The solute element Mn at the (111)-oriented free surface of copper [#225] (Mn substituting for a surface-layer Cu atom at the foot of the close-packed B-type step (triangular microfacet) on unreconstructed vicinal (332), terrace width 11.7 Å, one Mn per 7.6 Å of step) was studied in PBEsol, where its μ(Mn) equals 3.5 μB.